Compound & Symmetry & System & Functional & Result \\
\hline
ordered Ta$_{0.6}$Nb$_{0.4}$ & R-3m, no. 166 & on the lattice of Ta3Mo2 & OFR2 & density of states within about 0.2 eV of the Fermi energy 1.252 states/eV per atom \\
Ba$_{2}$PdO$_{4}$ & Cmmm, no. 65 & - & r2SCAN+D3(BJ)-ATM & V/N 19.3 Å³/atom \\